First-principles data

Mg2AsBr [R3m, rhombohedral] / vdW-DF / single-crystal elastic constant C33: 32.36 GPa / single-crystal elastic constant C44: 7.34 GPa / Voigt-Reuss-Hill Poisson ratio ν_VRH: 0.329 / longitudinal sound velocity vl (polycrystalline): 3.888 km s⁻¹ / polycrystalline transverse sound velocity: 1.961 km s⁻¹ / Debye temperature ΘD from the average sound velocity: 208.7 K
WTiGe [P-62m, hexagonal] / PBEsol / single-crystal elastic constant C33: 260.3 GPa / single-crystal elastic constant C44: 84.55 GPa / Voigt-Reuss-Hill Poisson ratio ν_VRH: 0.340 / longitudinal sound velocity vl (polycrystalline): 5.178 km s⁻¹ / polycrystalline transverse sound velocity: 2.548 km s⁻¹ / Debye temperature ΘD from the average sound velocity: 342.1 K
sulphur [P3221, trigonal] / PBEsol / single-crystal elastic constant C33: 121.1 GPa / single-crystal elastic constant C44: 9.51 GPa / Voigt-Reuss-Hill Poisson ratio ν_VRH: 0.262 [lab value: S (amorphous, glassy): Poisson's ratio 0.379 (273 K)]
wurtzite cadmium(II) sulfide / PBE / single-crystal elastic constant C33: 86.72 GPa / single-crystal elastic constant C44: 14.87 GPa / Voigt-Reuss-Hill Poisson ratio ν_VRH: 0.356 / longitudinal sound velocity vl (polycrystalline): 4.090 km s⁻¹ / polycrystalline transverse sound velocity: 1.934 km s⁻¹ / Debye temperature ΘD from the average sound velocity: 218.4 K [lab value: C33 93.8 GPa (hexagonal, class 6mm), C44 15 GPa (hexagonal, class 6mm), Poisson's ratio 0.38 (hexagonal, 293 K, polycrystal average from single-crystal data), longitudinal speed of sound 4.24 km/s (wurtzite), transverse speed of sound 1800 m/s (hexagonal, class 6mm, piezoelectrically stiffened shear mode v4D), Debye temperature 219 K (wurtzite, 0 K)]
ordered Sn0.0625Si0.4375Ge0.5 [P-4m2, tetragonal] / GFN1-xTB (tight binding) / single-crystal elastic constant C33: 109.1 GPa / single-crystal elastic constant C44: 42.20 GPa / Voigt-Reuss-Hill Poisson ratio ν_VRH: 0.294 / Vickers hardness predicted by an empirical model: 5.380 GPa / longitudinal sound velocity vl (polycrystalline): 5.579 km s⁻¹ / polycrystalline transverse sound velocity: 3.011 km s⁻¹
ReSTe [P63mc, hexagonal] / PBE+D3(BJ) / single-crystal elastic constant C33: 69.44 GPa / single-crystal elastic constant C44: 21.47 GPa / Voigt-Reuss-Hill Poisson ratio ν_VRH: 0.256
Al2PAs [P-4m2] / PBE / single-crystal elastic constant C33: 113.6 GPa / single-crystal elastic constant C44: 55.50 GPa / Voigt-Reuss-Hill Poisson ratio ν_VRH: 0.257 / Vickers hardness predicted by an empirical model: 6.548 GPa / longitudinal sound velocity vl (polycrystalline): 6.656 km s⁻¹ / polycrystalline transverse sound velocity: 3.805 km s⁻¹
anatase-type SnO2 [I41/amd] / PW91 / single-crystal elastic constant C33: 163.1 GPa / single-crystal elastic constant C44: 28.95 GPa / Voigt-Reuss-Hill Poisson ratio ν_VRH: 0.354 / longitudinal sound velocity vl (polycrystalline): 5.604 km s⁻¹ / polycrystalline transverse sound velocity: 2.661 km s⁻¹ / Debye temperature ΘD from the average sound velocity: 363.4 K [lab value: SnO2 (P42/mnm): Poisson's ratio 0.29 (298 K); SnO2 (cassiterite, P42/mnm): longitudinal speed of sound 6.95 km/s (mean value for mineral); SnO2 (rutile, P42/mnm): transverse speed of sound 3.84 km/s, Debye temperature 563 K]